When the W-La pair (W_{Hf}–La_{Hf}) in monoclinic hafnium(IV) oxide (charge +2, spin 1/2, about C1 symmetry, nucleus: Hf with 7 O at 2.01 to 2.24 Å, 2.22 Å from the atom with the most spin) is calculated with DD-PBE0 on HSE06 geometries, the N↑ − N↓ in the atom's Voronoi cell is -0.005 electrons.